{"formula": "Ta₂V₂C₃(001) surface", "sg": "No. 12", "case": "V termination above C", "xc": "r2SCAN", "surface formation energy [J/m^2]": 2.41}
{"formula": "BaNi₂S₄(001) surface", "sg": "No. 11", "case": "Ba (out of BaS) termination above S (out of BaS) and S", "xc": "r2SCAN", "surface formation energy [J/m^2]": 0.64}
{"formula": "Nb₅Cu₄Si₄(100) surface", "sg": "No. 87", "case": "a half-occupied layer of Si termination above Nb", "xc": "r2SCAN", "surface formation energy [J/m^2]": 2.32}
{"formula": "YRhGe₂(001) surface", "sg": "No. 71", "case": "a half-occupied layer of Y termination above 2 Ge", "xc": "r2SCAN", "surface formation energy [J/m^2]": 1.30}
{"formula": "MgPtSi(101) surface", "sg": "No. 62", "case": "Mg₂Si termination above Pt", "xc": "r2SCAN", "surface formation energy [J/m^2]": 1.17}
{"formula": "hexagonal FeGe(10-10) surface", "case": "a half-occupied layer of FeGe termination above Ge", "xc": "r2SCAN", "surface formation energy [J/m^2]": 1.28}
{"formula": "KAsOF4", "sg": "P21/c", "case": "(11-1) surface, ending in F (out of 3 F) over 2 F (out of 3 F) and O", "xc": "r2SCAN", "surface formation energy [J/m^2]": 0.15}
{"formula": "C14H14Cl2N4Zn", "sg": "P21", "case": "(10-1) surface, ending in H over H", "xc": "r2SCAN+rVV10", "surface formation energy [J/m^2]": 0.11}